Calculated properties

| crystal | space group | case | functional | computed smallest direct gap [eV] | observed |
|---|---|---|---|---|---|
| Au3Na2KSbP | No. 160 | +1.6% biaxial strain parallel to (0001) | SOGGA11-X | 2.486 | - |
| cubic ZnS | - | under biaxial strain of -3% in the (111) plane, other dimensions fixed | HSE06 hybrid DFT | 3.591 | unstrained ZnS (sphalerite, F-43m): band gap 3.6 eV |